Calculated properties

| crystal | system | theory | remark | per-cell infrared absorption intensity for light polarized normal to the surface [km/mol] |
|---|---|---|---|---|
| α-cristobalite SiO₂(101) surface with 4.9 single silanol groups per nm² | band of the C-C stretch of CH3 bonded to C (mixed with the N-C stretch of CH3 bonded to N; the higher in wavenumber of 2 such; 3 modes per cell) at the reacting site after the step O-H* + Hf(NEtMe)4 → O-Hf(NEtMe)3* + HNEtMe, 1.6 nm² cell | r2SCAN+rVV10 | not checked against measurements; the product may have lower forms | 210 |